First-principles data

Q: What does r2SCAN+D4 give for In2Te5 (diindium pentatelluride) (#12) (remark: doubtful: it includes the strain energy of another functional's geometry)?
A: The formation energy from the elements is -0.31 eV per atom.
Experiment gives In2Te5 (phase not stated) a formation enthalpy of -175.3 kJ/mol (298.15 K).

Q: What does optB88-vdW give for SrPd2Ge2 (I4/mmm) (remark: doubtful: it includes the strain energy of another functional's geometry)?
A: The formation energy from the elements is -0.68 eV per atom.

Task: estimate the r2SCAN+D3(BJ) result for ordered CaAl0.5Ga0.5AsO (#8) (remark: doubtful: it includes the strain energy of another functional's geometry).
Answer: formation energy from the elements -1.96 eV per atom

Q: What does rev-vdW-DF2 give for Ti2HfSe (#63) (remark: doubtful: it includes the strain energy of another functional's geometry)?
A: The formation energy from the elements is -0.67 eV per atom.